Computed values

HSE06 gives the N_{O} defect in tungsten trioxide (P2_1/c) (on the 4e site with 2 W neighbours at a mean 1.97 Å) a distance from the N atom to its nearest neighbour, W (charge -1) of 1.70 Å and a displacement of the N atom from the lattice site (charge -1) of 0.07 Å.